Simulation summary

Calculations on ScGaMgO4 (R3m, no. 160) (+1.5% biaxial strain in the (10-10) plane) with PET-MAD-S 1.6 (machine-learned potential) yield a cell volume per atom of 11.4 Å³ per atom.